Computed values

TiAl [P-6m2] (+1.6% biaxial strain in the (11-20) plane, other dimensions held) was studied in EAM (force field), where its softest optical mode frequency at q = 0 (negative if unstable) equals 66.47 1/cm.